{"formula": "PaTaO5", "sg": "C2/c", "xc": "r2SCAN", "effective electron mass in the c direction [mₑ]": 0.70, "me* along b [mₑ]": 0.78}
{"formula": "BaPt2P2", "sg": "P4/nmm", "xc": "HSE06", "calculated energy gap [eV]": 0.00}
{"formula": "monoclinic Bi₂MnF₈", "sg": "C2/m", "xc": "r2SCAN+U", "44 component of the elastic stiffness tensor in Voigt notation [GPa]": 44.1, "55 component of the elastic stiffness tensor in Voigt notation [GPa]": 33.3, "66 component of the elastic stiffness tensor in Voigt notation [GPa]": 34.8, "15 component of the elastic stiffness tensor in Voigt notation [GPa]": -15.2, "25 component of the elastic stiffness tensor in Voigt notation [GPa]": 15.0, "35 component of the elastic stiffness tensor in Voigt notation [GPa]": -1.2}
{"formula": "Rb2Ce2USe6", "sg": "C2/m", "xc": "r2SCAN+rVV10", "absolute local spin moment on Ce including SOC [μ_B]": 1.00, "absolute local spin moment on U including SOC [μ_B]": 1.86, "spin contribution to the total magnetic moment with SOC [μB per formula unit]": 3.88}
{"formula": "monoclinic C₁₀H₁₂Cl₆FeO₈Ru₂", "sg": "P2₁/c", "xc": "r2SCAN+U+rVV10", "closest H–O contact distance [Å]": 0.98, "closest H–C contact distance [Å]": 1.09, "closest C–O contact distance [Å]": 1.13, "closest Ru–C contact distance [Å]": 1.88, "closest Fe–O contact distance [Å]": 2.04, "closest H–Cl contact distance [Å]": 2.11}
{"formula": "monoclinic Cs₅Ce₂F₁₂", "sg": "C2/m", "xc": "r2SCAN+U", "heat of formation [eV per atom]": -3.58}
{"formula": "tetragonal NpTe₂", "sg": "P4/nmm", "xc": "r2SCAN+rVV10", "Np atomic magnetic moment μ(Np) [μ_B]": 3.88}
{"formula": "orthorhombic K₄Br₂ClF", "sg": "Imma", "xc": "r2SCAN+rVV10", "heat of formation [eV per atom]": -2.24}